the reaction Co(acac)3* → Co(acac)2* + acac* on Co/Si-terminated CoSi2(110), acac: acetylacetonate
functional: rev-vdW-DF2
remark: this method missed its lab check; DFT didn't follow the whole path
activation barrier from the adsorbed reactant: 0.74 eV
energy of the transition state relative to the gas-phase reactant: -1.21 eV

OH* → H* + O* on C-precovered Rh(211) (7.5 C/nm²), in-plane cell area 1.07 nm²
functional: r²SCAN+rVV10//rev-vdW-DF2
remark: the same calculation in rev-vdW-DF2 missed its lab check on clean surfaces' barriers; the surface itself rearranges; the search may have missed a lower arrangement of the layer; may include a further rebuilding of the surface; the slab's lower magnetic state isn't used
activation barrier from the adsorbed reactant: 1.35 eV
reverse activation barrier from the separately adsorbed products: 1.33 eV
energy of the transition state less that on the clean surface, both relative to the gas: 0.75 eV

the reaction Al(N(CH3)2)2(dmap)* → Al(N(CH3)2)(dmap)* + N(CH3)2* on Al/Cu-terminated η2-CuAl(001) (axes b < c < a), dmap: 1-dimethylamino-2-propoxide
functional: r²SCAN+rVV10//rev-vdW-DF2
remark: the same calculation in rev-vdW-DF2 missed its lab check
activation barrier from the adsorbed reactant: 1.66 eV
energy of the transition state relative to the gas-phase reactant: -2.07 eV

CH3OH(a) → CH3(a) + OH(a) on oxygen-precovered ruthenium (0001) at 5.9 O nm⁻², in-plane cell area 1.02 nm²
functional: rev-vdW-DF2
remark: this method missed its lab check on clean surfaces' barriers
activation barrier from the adsorbed reactant: 1.95 eV
reverse activation barrier from the separately adsorbed products: 1.93 eV
energy of the transition state relative to the gas-phase reactant: 0.92 eV
energy of the transition state less that on the clean surface, both relative to the gas: -0.01 eV

chlorine transfer from adsorbed Al(N(CH3)2)Cl to the Al/Ru-terminated RuAl(110) surface leaving adsorbed Al(N(CH3)2)
functional: RPBE//rev-vdW-DF2
activation barrier from the adsorbed reactant: 0.54 eV

the reaction CH3C(CH2)CH2* → tmm* + H* on Al-terminated NiAl(100), tmm: trimethylenemethane
functional: rev-vdW-DF2
remark: this method missed its lab check
activation barrier from the adsorbed reactant: 0.82 eV

cleavage of AlI3* into AlI2* + I* on an Al3Ti(110) slab terminated by Al and pre-covered by 3.6 N(CH3)2 per nm², in-plane cell area 1.4 nm²
functional: r²SCAN+rVV10//rev-vdW-DF2
remark: the same calculation in rev-vdW-DF2 missed its lab check on clean surfaces' barriers; the layer rearranges into a higher form than its reference, and a lower one may exist; the barrier may be too high, as the path starts above the reactants' lowest state; the saddle has no imaginary mode on a rigid slab
activation barrier from the adsorbed reactant: 1.16 eV

the reaction Hf(HN(CH3)2)(N(CH3)2)2CpN* → Hf(N(CH3)2)2CpN* + HN(CH3)2* on Hf/N-terminated HfN(100)
functional: r²SCAN+rVV10//rev-vdW-DF2
remark: the same calculation in rev-vdW-DF2 missed its lab check; the barrier may be far too high, as the path may not begin at the reactant's lowest pose
activation barrier from the adsorbed reactant: 1.20 eV

bond scission in Ir(CH2CHCH2)(CO)3* to give Ir(CO)3* and CH2CHCH2* on Ir(211) with a pre-existing NH adlayer of density 7.7 nm⁻², in-plane cell area 1.82 nm²
functional: r²SCAN+rVV10//rev-vdW-DF2
remark: the same calculation in rev-vdW-DF2 missed its lab check on clean surfaces' barriers; an adsorbed state may be short-lived; it may split as it lands; the barrier may be far too high, as the path may not begin at the reactant's lowest pose
activation barrier from the adsorbed reactant: 1.05 eV

loss of one H atom from adsorbed CH2CHCO to the Ni(111) surface, leaving CHCHCO* and H*
functional: r²SCAN+rVV10//rev-vdW-DF2
remark: the same calculation in rev-vdW-DF2 missed its lab check
activation barrier from the adsorbed reactant: 0.43 eV

BH3* → BH2* + H* on Mo(110) precovered with 4.5 N(CH3)2/nm², in-plane cell area 1.12 nm²
functional: RPBE//rev-vdW-DF2
remark: the layer rearranges into a higher form than its reference, and a lower one may exist
activation barrier from the adsorbed reactant: 0.13 eV
reverse activation barrier from the separately adsorbed products: 0.39 eV
energy of the transition state less that on the clean surface, both relative to the gas: 0.78 eV

reaction Hf(cyclo[C(CH2)CHCHCHCH])* → Hf* + cyclo[C(CH2)CHCHCHCH]* on Si-terminated HfSi(210) (axes b < c < a)
functional: rev-vdW-DF2
remark: this method missed its lab check
activation barrier from the adsorbed reactant: 2.76 eV

Al(C2H5)3Cl(ads) → Al(C2H5)3(ads) + Cl(ads) on Al-terminated D023-ZrAl3(110)
functional: rev-vdW-DF2
remark: this method missed its lab check; only an estimate, as no saddle converged; further bonds break past the saddle
activation barrier from the adsorbed reactant: 0.31 eV

reaction TiCpCl3* → TiCl3* + (Cp)* on Si-terminated C54-TiSi2(111) precovered with 7.3 CH3 per nm², in-plane cell area 1.36 nm²
functional: RPBE//rev-vdW-DF2
remark: the surface itself rearranges; the layer rearranges into a lower form than its reference; counts from the reactant's rearranged layer; the top may be too high, as its layer is in a higher form than the reactant's; may include a further rebuilding of the surface; only an estimate, as no saddle converged; the reactant is unbound in this method, so this means little
activation barrier from the adsorbed reactant: 3.85 eV

Br transfer from adsorbed SiBrCl2 to the Mo/Si-terminated tetragonal MoSi2(110) surface to give SiCl2* and Br*
functional: rev-vdW-DF2
remark: this method missed its lab check
activation barrier from the adsorbed reactant: 0.05 eV

reaction C2H6* → 2 CH3* on Al/Cu-terminated θ-CuAl2(101)
functional: r²SCAN+rVV10//rev-vdW-DF2
remark: the same calculation in rev-vdW-DF2 missed its lab check
activation barrier from the adsorbed reactant: 2.29 eV
energy of the transition state relative to the gas-phase reactant: 2.08 eV